First-principles data

| crystal | case | method | remark | trap level Et − Ev (0/2−) [eV] | dε(0/-2)/dP, referenced to the VBM [meV/GPa] | ∂(E_CBM − ε(0/-2))/∂P [meV/GPa] |
|---|---|---|---|---|---|---|
| beta-silicon nitride | carbon at the nitrogen position paired with antisite silicon on the nitrogen sublattice, lowest-energy configuration for each charge state | DD-r2SCAN | the pair may not be bound; its two charges lie on unlike sites or axes; not checked against measurements | 5.15 | -8 | 22 |